First-principles data

clean InAs(110), surface In atom (bonded to 3 As, and to N of the adsorbate; 0.2 Å below the adsorbate-free surface's top heavy atom) beside the adsorbed product of the step Hf(NMe2)4 → Hf(NMe2)3* + NMe2*, coverage 0.64 per nm² / PBEsol ΔSCF on r2SCAN+rVV10 geometries (remark: its lab check passed, but had no case like this; the product may have lower forms) / core-level In 3d5/2 binding-energy shift (relative to the substrate's own line) -0.33 eV
clean InP(110), surface In atom (bonded to 3 P, and to O of the adsorbate; 0.3 Å below the adsorbate-free surface's top heavy atom) beside reacted RuO4 (split into O3Ru (on In and P) and O (on In and P)), coverage 0.68 per nm² / HSE06 ΔSCF on r2SCAN+rVV10 geometries (remark: its lab check passed, but had no case like this; other products may be lower) / core-level In 3d5/2 binding-energy shift (relative to the substrate's own line) -0.14 eV
bare bixbyite In2O3(111), surface In atom (bonded to 4 O, and to F of the adsorbate; 1.0 Å below the adsorbate-free surface's top heavy atom) beside reacted F2 (split into 2 × F (on In)), coverage 0.56 per nm² / r2SCAN ΔSCF on r2SCAN+rVV10 geometries (remark: its lab check passed, but had no case like this; other products may be lower) / core-level In 3d5/2 binding-energy shift (relative to the substrate's own line) 0.86 eV / initial-state part of the In 3d5/2 shift (relative to the substrate's own line) 0.70 eV / final-state (screening) part of the In 3d5/2 shift (relative to the substrate's own line) 0.16 eV
clean In<sub>0.5</sub>Ga<sub>0.5</sub>As(110), surface In atom (bonded to 3 As, and to Cl of the adsorbate; 0.5 Å below the adsorbate-free surface's top heavy atom) beside intact adsorbed HfCl4, coverage 0.69 per nm² / PBEsol ΔSCF on r2SCAN+rVV10 geometries (remark: its lab check passed, but had no case like this; the alloy is an ordered stand-in) / core-level In 3d5/2 binding-energy shift (relative to the substrate's own line) 0.22 eV